| compound | symmetry | case | functional | remark | result |
|---|---|---|---|---|---|
| tetragonal AgCu5(110) surface | P4/mmm, No. 123 | 7.5 Å slab | r2SCAN+SOC | doubtful | density of states within about 0.2 eV of the Fermi energy 0.351 states/eV per atom |
| rhombohedral ordered Hf0.75Ti0.25Te2 | R-3m, No. 166 | two-dimensional crystal, 3 layers thick | rVV10 | doubtful | density of states within about 0.2 eV of the Fermi energy 0.287 states/eV per atom |
| CaGa2Al | Pnma | (001) surface, 5.6 Å film | BEEF-vdW | - | density of states within about 0.2 eV of the Fermi energy 0.384 states/eV per atom |
| rhombohedral Ca4Pt2Pd | R-3m, No. 166 | - | DFT (PBEsol) | - | density of states within about 0.2 eV of the Fermi energy 0.297 states/eV per atom; Hill shear modulus 26.18 GPa; Hill-averaged Young's modulus 68.31 GPa; single-crystal elastic constant C11 92.04 GPa; single-crystal elastic constant C12 44.21 GPa; single-crystal elastic constant C13 41.29 GPa |
| VPt7 | I4/mmm | - | DFT (LDA) | - | density of states within about 0.2 eV of the Fermi energy 1.286 states/eV per atom; spin polarization P close to the Fermi level 17.47 %; maximum atom-resolved spin moment 0.558 μB |
| In3Ga4Ge2 | P-62m | (10-10) surface, 6.3 Å film | DFT (r2SCAN) | - | density of states within about 0.2 eV of the Fermi energy 0.311 states/eV per atom |
| tetragonal ScW(100) surface | P4/nmm, No. 129 | 11.2 Å slab | HISS | - | density of states within about 0.2 eV of the Fermi energy 0.693 states/eV per atom |
| monoclinic MoNiB2(010) surface | P21/m, No. 11 | 4.5 Å slab | DFT (LDA) | - | density of states within about 0.2 eV of the Fermi energy 0.717 states/eV per atom |
| Au2Ag2SnBi | I4mm | (100) surface, 4.1 Å film | r2SCAN+SOC | doubtful | density of states within about 0.2 eV of the Fermi energy 0.339 states/eV per atom |
| tetragonal MgScNi | P4/mmm, No. 123 | - | HSEsol | - | density of states within about 0.2 eV of the Fermi energy 0.495 states/eV per atom |
| tetragonal VW2Cr3(110) surface | P4/mmm, No. 123 | 8.4 Å slab | hybrid DFT (HSE06) | - | density of states within about 0.2 eV of the Fermi energy 0.536 states/eV per atom |
| tetragonal Ti2Nb2CN3(110) surface | P4mm, No. 99 | 10.8 Å slab | N12 | - | density of states within about 0.2 eV of the Fermi energy 0.422 states/eV per atom |
| monoclinic CrFe2Pd8(100) surface | C2/m, No. 12 | 13.2 Å slab | DFT (r2SCAN) | not the ground state | density of states within about 0.2 eV of the Fermi energy 0.820 states/eV per atom; spin polarization P close to the Fermi level -1.48 %; maximum atom-resolved spin moment 3.596 μB |
| orthorhombic TaRhGe(010) surface | Pnma, No. 62 | 7.7 Å slab | hybrid DFT (HSE06) | - | density of states within about 0.2 eV of the Fermi energy 0.489 states/eV per atom |
| cubic Sc2RuNi | Fm-3m, No. 225 | - | DFT (r2SCAN) | - | density of states within about 0.2 eV of the Fermi energy 0.405 states/eV per atom; average Fermi velocity 4.548 10⁵ m/s |
| hexagonal TiPdAl(10-10) surface | P63/mmc, No. 194 | 15.4 Å slab | DFT (PBEsol) | - | density of states within about 0.2 eV of the Fermi energy 0.875 states/eV per atom |
| Ta2W | P-3m1 | (11-20) surface, 9.1 Å film | HISS | - | density of states within about 0.2 eV of the Fermi energy 0.754 states/eV per atom |
| rhombohedral Co4Pd(11-20) surface | R-3m, No. 166 | 5.1 Å slab | hybrid DFT (HSE06) | doubtful: the cells may be in different spin or electronic states, so their differences needn't come from the stated change | density of states within about 0.2 eV of the Fermi energy 0.189 states/eV per atom; spin polarization P close to the Fermi level 27.90 %; maximum atom-resolved spin moment 2.259 μB |
| tetragonal HfAuAg(110) surface | P4/mmm, No. 123 | 5.0 Å slab | DFT (PBEsol) | - | density of states within about 0.2 eV of the Fermi energy 0.614 states/eV per atom |
| hexagonal Ca3PdGa3Ge2 | P-62m, No. 189 | - | HISS | - | density of states within about 0.2 eV of the Fermi energy 0.250 states/eV per atom |
| HfCoSi | Pnma | (001) surface, 14.0 Å film | BEEF-vdW | - | density of states within about 0.2 eV of the Fermi energy 0.843 states/eV per atom |
| rhombohedral PtPd3Bi8(0001) surface | R-3, No. 148 | 3.9 Å slab | hybrid DFT (HSE06) | doubtful | density of states within about 0.2 eV of the Fermi energy 0.200 states/eV per atom |
| Ti2Al | P63/mmc | - | r2SCAN+rVV10 | - | density of states within about 0.2 eV of the Fermi energy 1.024 states/eV per atom |
| CaInAs | P4/nmm | (100) surface, 12.5 Å film | HSE12 | - | density of states within about 0.2 eV of the Fermi energy 0.235 states/eV per atom |